compound & functional & Ω_rel of the solute [Å³] & attempt frequency [THz] & activation energy Ea of the impurity diffusion coefficient [eV] & log10 of the solute diffusion coefficient in cm²/s \\
\hline
Sb impurity in Ag at 110 °C & LDA & 7.70 & 2.33 & 1.59 & -22.96 \\